DFT results

3C-SiC (F-43m), Fe on Si's site, net spin 4 μB at charge 0 and 5 μB at charge -1 / r2SCAN + one-dimensional multiphonon theory with HSE06 coupling (remark: other routes probably dominate; such values missed their lab check badly, and real capture can be far faster) / electron trapping cross-section at 300 K, direct multiphonon mechanism, trap charge 0 before capture 3.6e-17 cm²